crystal	space group	system	theory	remark	result	experiment
chlorosodalite (Na$_4$Al$_3$Si$_3$O$_{12}$Cl)	-	temperature: 300 K	r2SCAN	-	cubic anharmonicity of the forces at classical thermal amplitudes as a percentage of the harmonic term 14; percentage of the inverse lifetime of heat-carrying phonons due to four-phonon collisions 17; wave-like tunneling share of κ$_L$ in percent 14	-
α-Dy$_2$S$_3$	-	temperature: 600 K	r2SCAN	-	median speed of the phonons responsible for heat conduction along the hardest heat-flow direction 1.8 km/s; median phonon lifetime (heat-carrying modes, minimum-κ direction) 5.5 ps	-
LiBeAs	P4/nmm	-	r2SCAN+SOC	-	S$_a$ (undoped, 900 K) -28 μV/K; Seebeck coefficient along c at zero doping and T = 900 K 377 μV/K	-
KSbP2S6	P21	electrons	r2SCAN+SOC	-	S (600 K, doping 1e+18 cm⁻³) -711 μV/K; S (600 K, doping 1e+19 cm⁻³) -512 μV/K; S (600 K, doping 1e+20 cm⁻³) -314 μV/K; S (600 K, doping 1e+21 cm⁻³) -116 μV/K	-
Cu$_2$InGaO$_4$	P$\bar{3}$m1	temperature: 300 K	r2SCAN	-	κ$_{lat}$ (a axis) 10 W/m-K; phonon thermal conductivity along b 10 W/m-K; κ$_{lat}$ (c axis) 22 W/m-K	-
MnAlCr4S8	F-43m	-	r2SCAN	-	average on-site harmonic force constant for manganese 123 N/m; average on-site harmonic force constant for aluminum 155 N/m; average on-site harmonic force constant for chromium 175 N/m; average on-site harmonic force constant for sulfur 141 N/m	-
MgGa$_2$Te$_2$Se$_2$	P1	-	r2SCAN+rVV10	-	rms displacement u$_{rms}$ of Te along [100] at T = 298 K 0.116 angstrom; r.m.s. amplitude of vibration of tellurium parallel to the b axis at 298 K 0.113 angstrom; 298 K rms displacement ⟨u_c²⟩^(1/2) of tellurium atoms 0.118 angstrom; rms displacement u$_{rms}$ of Se along [100] at T = 298 K 0.113 angstrom; r.m.s. amplitude of vibration of selenium parallel to the b axis at 298 K 0.117 angstrom; 298 K rms displacement ⟨u_c²⟩^(1/2) of selenium atoms 0.109 angstrom	-
ReB2-type OsB$_2$	-	-	r2SCAN	-	ħΩ_p 3.8 eV; RMS Fermi speed 0.40 ×10⁶ m/s; electron–phonon coupling-weighted log-average phonon energy ħω_log 22 meV; λ-weighted rms phonon frequency √⟨ω²⟩ 36 meV; λ⟨ω²⟩ 860 meV²; phonon energy at 50% of the integrated e-ph coupling strength λ 17 meV	-
SnV$_3$O$_8$	Cm	-	r2SCAN+U	-	theoretical direct gap E$_g$^dir 0.65 eV; theoretical E$_g$ (with SOC) 0.49 eV	-
Ba$_3$Al$_4$O$_9$	P$\bar{1}$	CB electrons	HSE06+SOC	-	maximum power factor per unit relaxation time (PF/τ) at 300 K 2.8 ×10¹⁰ W/(m K² s); maximum power factor per unit relaxation time (PF/τ) at 600 K 7.5 ×10¹⁰ W/(m K² s); maximum power factor per unit relaxation time (PF/τ) at 900 K 13 ×10¹⁰ W/(m K² s)	-
HfTiO$_4$	I4$_1$/a	free holes	HSE06+SOC	-	S (600 K, doping 1e+18 cm⁻³) 776 μV/K; S (600 K, doping 1e+19 cm⁻³) 578 μV/K; S (600 K, doping 1e+20 cm⁻³) 382 μV/K; S (600 K, doping 1e+21 cm⁻³) 204 μV/K	-
Ca$_3$Ga$_2$O$_6$	I4/mmm	CB electrons	r2SCAN+SOC	-	maximum power factor per unit relaxation time (PF/τ) at 300 K 3.2 ×10¹⁰ W/(m K² s); maximum power factor per unit relaxation time (PF/τ) at 600 K 9.1 ×10¹⁰ W/(m K² s); maximum power factor per unit relaxation time (PF/τ) at 900 K 15 ×10¹⁰ W/(m K² s)	-
Zn2SeS	P-4m2	-	r2SCAN	-	percentage lattice strain Δa/a at 1% volume dilatation 0.34; per cent change in c-axis length for a unit-cell volume change of 1 per cent 0.33	-
TlF	Pbcm	-	r2SCAN and r2SCAN+rVV10	-	electronic part of the relative permittivity (ε$_{el}$) 4.45; ionic dielectric constant 15.5; optical index n 2.11; birefringence Δn 0.054; sub-gap reflectivity R 0.127; high-frequency polarizability α$_∞$ 5.22 Å³ per formula unit	refractive index 2.055 (at 589 nm)
Cu$_2$GaAlSe$_4$	I$\bar{4}$2m	-	r2SCAN	-	maximum thickness-shear electromechanical coupling coefficient k² 0.0 %; largest effective e$_{31}$ of a substrate-clamped film 0.03 C m⁻²; largest energy harvesting figure of merit e$_{31}$,f²/ε 0.01 GPa	-
HoZn$_2$	Imma	-	r2SCAN	-	superconducting Tc at mu* = 0.10 in the absence of 4f moments 0.89 K; superconducting Tc at mu* = 0.16 in the absence of 4f moments 0.19 K	-
AgCO$_2$	P2$_1$/c	-	r2SCAN	-	E above hull 186 meV per atom; crystal binding energy relative to isolated atoms 4.88 eV per atom; mass per unit volume 5.19 g/cc	-
Sr$_4$Se$_3$S	R$\bar{3}$m	-	r2SCAN+rVV10	-	ΔE$_f$ -2.41 eV per atom	-
Ge3Te2Se	P3m1	-	r2SCAN+rVV10	-	upper bound on the polar well depth 19.7 meV per atom; energy difference ΔE (non-polar reference minus polar structure) 19.7 meV per atom	-
Cs$_3$BiSe$_3$	P2$_1$3	-	r2SCAN and r2SCAN+rVV10	-	highest LO frequency of the IR-active modes 198 cm-1	-
HoRh$_2$B$_2$C	I4/mmm	-	r2SCAN	-	median phonon energy weighted by contribution to the resistivity at 77 K 11 meV	-
Cu3AsSe2S2	C2	holes	r2SCAN+SOC	The undoped crystal's own electrons and holes change the coefficient by 10 μV/K or more up to 10²¹ per cm³ at 300 K, up to 10²¹ at 600 K and up to 10²¹ at 900 K, and the second set's often at heavier doping and lower temperature too. Those values hang on the overlap, and on giving electrons and holes the same relaxation time. r2SCAN can close a real gap. HSE06 gives these bands a gap of 0.21 eV	S (600 K, doping 1e+18 cm⁻³) 43 μV/K; S (600 K, doping 1e+19 cm⁻³) 44 μV/K; S (600 K, doping 1e+20 cm⁻³) 49 μV/K; S (600 K, doping 1e+21 cm⁻³) 69 μV/K	-
Mg2OS	Pmmn	electrons	HSE06+SOC	-	S (900 K, doping 1e+18 cm⁻³) -595 μV/K; S (900 K, doping 1e+19 cm⁻³) -398 μV/K; S (900 K, doping 1e+20 cm⁻³) -210 μV/K; S (900 K, doping 1e+21 cm⁻³) -79 μV/K	-
HfGe$_2$F$_8$	C2/m	CB electrons	HSE06+SOC	-	S (900 K, doping 1e+18 cm⁻³) -745 μV/K; S (900 K, doping 1e+19 cm⁻³) -547 μV/K; S (900 K, doping 1e+20 cm⁻³) -349 μV/K; S (900 K, doping 1e+21 cm⁻³) -153 μV/K	-